Simulation summary

[HSE06 on r²SCAN+rVV10 geometries] a free-standing (100) film of 6 cation layers cut from polar orthorhombic (Pca21) Hf0.5Zr0.5O2, polar axis c, Hf and Zr in alternate planes, with 1 × (O replaced by 2 Cl) on each face per 26 Å² cell (remark: not checked against measurements; the k-mesh can miss a band edge): electron affinity χ of the positively poled surface, referenced to the bulk conduction band minimum = 3.39 eV, bulk-referenced electron affinity (negative polarization face) = 3.98 eV
[one-shot HSE06 on r²SCAN+rVV10 orbitals and geometries] a free-standing (010) film of 6 cation layers cut from polar orthorhombic (Pca21) ZrO2, polar axis c, with 2 NH3 taken up on each face per 27 Å² cell (remark: not checked against measurements; the lowest empty level may be a vacuum state; sensitive to the arrangement of H; the k-mesh can miss a band edge): electron affinity χ (two-surface average) = 0.57 eV, calculated energy gap (counting any surface states) = 4.78 eV